compound; space group; method; result
tetragonal MgScSi; I4/mmm, tetragonal; r2SCAN; DOS at the Fermi level 0.32 per eV per atom
rhombohedral TlNa2SbBr6; R3, rhombohedral; r2SCAN+rVV10; "Tl 6s PDOS per atom integrated over occupied states 2.0; centroid of the occupied Tl 6s PDOS (E_VBM = 0) -3.78 eV; Tl 6p PDOS per atom integrated over occupied states 0.8; Sb 5s PDOS per atom integrated over occupied states 2.0; centroid of the occupied Sb 5s PDOS (E_VBM = 0) -7.78 eV; Sb 5p PDOS per atom integrated over occupied states 2.1"
Ba4SI4; C2/m; r2SCAN+rVV10; "imaginary dielectric function ε2 (interband only) at 0.5 eV 9.2; imaginary dielectric function ε2 (interband only) at 0.75 eV 5.5; imaginary dielectric function ε2 (interband only) at 1 eV 7.5; imaginary dielectric function ε2 (interband only) at 1.25 eV 4.0; imaginary dielectric function ε2 (interband only) at 1.5 eV 2.0; imaginary dielectric function ε2 (interband only) at 2 eV 0.91"
cubic IrHfK2O6; Fm-3m, cubic; r2SCAN; "distance between the nearest iridium and oxygen atoms 1.92 Å; distance between the nearest hafnium and oxygen atoms 2.07 Å; distance between the nearest potassium and oxygen atoms 2.82 Å"
monoclinic Np3CoTl2O12; C2/m, monoclinic; r2SCAN; cell volume per atom 16.4 Å³ per atom
La5Co2Cu5; C2/m; r2SCAN; DOS at the Fermi level 0.83 per eV per atom
trigonal PuLi2Cs3Br9; P-3m1, trigonal; r2SCAN+rVV10; cell volume per atom 33.2 Å³ per atom
CuNiSnO4; Imma; HSE06; "calculated smallest direct gap 2.13 eV; calculated band gap including spin-orbit coupling 2.05 eV"